1. RuTi3 (Immm): r2SCAN unscreened free-carrier plasma energy ħω_p 4.08 eV, minimum unscreened ħω_p over polarizations 3.61 eV, energy of the lowest-lying plasmon 9.79 eV, solar absorptance at zero transmittance 42 %, T_vis of a 10 nm film 17 %, width of the hyperbolic frequency range 0.00 eV
2. Ca2Ga7Ni (P-4m2): r2SCAN formation enthalpy -0.43 eV per atom
3. Ba(C2H2O4)(C2O4)·2H2O (C2/c): r2SCAN+rVV10 average Bader volume per Ba atom 23.2 Å³, average Bader volume per H atom 1.7 Å³, average Bader volume per C atom 4.7 Å³, average Bader volume per O atom 15.6 Å³
4. AgMgSc (Pnma): r2SCAN width of the hyperbolic frequency range 0.00 eV, avg. Im ε_inter for λ from 800 to 2500 nm 48